Simulation summary

We ran rev-vdW-DF2 on the reaction MoCp(CO)2(NO)* + O* → MoCp(CO)(NO)* + CO2* on Mo(111) (remark: this method missed its lab check; a much lower path may exist; only an estimate, as no saddle converged) and found that its E$_{act}$ vs. separately adsorbed reactants is 2.69 eV.